DFT results

Within r2SCAN+rVV10, ordered Cd₀.₇₅Zn₀.₂₅Cl₂ (R-3m) is found to have a Zn–Cl nearest-neighbor distance of 2.49 Å and a Cd–Cl nearest-neighbor distance of 2.61 Å.
Li₂MnS₄Sc (P2/m) was studied in DFT-r2SCAN, where its Mn–S nearest-neighbor distance equals 2.43 Å, its Sc–S nearest-neighbor distance equals 2.54 Å and its Li–S nearest-neighbor distance equals 2.57 Å.